Simulation summary

* FeH (space group No. 216): r2SCAN meta-GGA crystal density 6.31 g/cc, E_hull (compound itself excluded from the hull) 122 meV atom⁻¹, cohesion energy 3.38 eV/atom, N(E_F) 0.47 per eV per atom
* Ti₂SrBaO₆ (space group No. 225): HSE06 hybrid DFT calculated band-gap energy 3.27 eV; vs experiment: Ba0.5Sr0.5TiO3 (alloy, Pm-3m): optical gap 3.2 eV (film, spin-coated at 8000 rpm on Si(100), annealed 850 C, reflectance Tauc plot)
* Mg₁₇Ba₂ (space group No. 166): r2SCAN, for the best-conducting or the mean polarisation lowest plasmon energy for the most conductive or the average polarisation 9.99 eV
* Si₂H (space group No. 166): a calculation of effective masses (r2SCAN on HSE06+D3's structure, without spin-orbit coupling) hole effective mass in the lightest direction 0.42 mₑ, m_h* along the heaviest direction 8.50 mₑ, energy separation to the next band at the valence band maximum 0.00 eV, minimum energy separation to the next conduction band for states near the CBM 0.60 eV, smallest separation ΔE_min to the next band for near-edge hole states 0.00 eV